Formula & Symmetry & Theory & Formation energy per atom [eV atom⁻¹] \\
\hline
Zn₁₁In & I4₁/amd, no. 141 & DFT-r2SCAN & 0.04 \\
Y₃Sb₂Se & P-3m1, no. 164 & r2SCAN+rVV10 & -1.62 \\
ScNiPdPt & Pmmm, no. 47 & DFT-r2SCAN & -0.81 \\
DyCr₆Ge₆ & Amm2, no. 38 & DFT-r2SCAN & -0.20 \\
LiPdGa₂ & Fm-3m, no. 225 & DFT-r2SCAN & -0.52 \\
C8H16Br2CuN8O2 & P21/c & r2SCAN+rVV10 & -0.12 \\
MgAu₄Ge & C2/c, no. 15 & DFT-r2SCAN & -0.18 \\
La₂Pd₆Au & P-3m1, no. 164 & DFT-r2SCAN & -0.71 \\
Na2Ni3O7 & P-1 & r2SCAN+U & -1.08 \\
ZrTi₂Sb₃ & Pmc2₁, no. 26 & DFT-r2SCAN & -0.59 \\
CoPt₃O₈ & R-3m, no. 166 & r2SCAN+rVV10 & -0.70 \\
ScTi & Amm2, no. 38 & DFT-r2SCAN & 0.08 \\
Ca₃YZr₂N₆ & C2/m, no. 12 & DFT-r2SCAN & -1.59 \\
CsK₄Pu₃O₁₂ & C2/m, no. 12 & r2SCAN+U & -2.37 \\
Sc₄TiCu₅ & P4/mmm, no. 123 & DFT-r2SCAN & -0.22 \\
C₁₆H₂₀N₂O₂ & P1, no. 1 & r2SCAN+rVV10 & -0.18 \\
Sc₃PdAl₁₂ & P4/mmm, no. 123 & DFT-r2SCAN & -0.44 \\
Ta₆VPt & Pm-3, no. 200 & DFT-r2SCAN & -0.27 \\
Ba₃MgZn₈ & P3m1, no. 156 & DFT-r2SCAN & -0.11 \\
FrGdZnSe₃ & Cmcm, no. 63 & r2SCAN+rVV10 & -1.62 \\
Mg₂AgAu₉ & P4/mmm, no. 123 & DFT-r2SCAN & -0.28 \\
Rh5IrZn6 & Cmmm & DFT-r2SCAN & -0.39 \\
C₉H₈N₂O₆ & P-1, no. 2 & r2SCAN+rVV10 & -0.41 \\
La₃As₂P & Immm, no. 71 & r2SCAN+rVV10 & -1.83 \\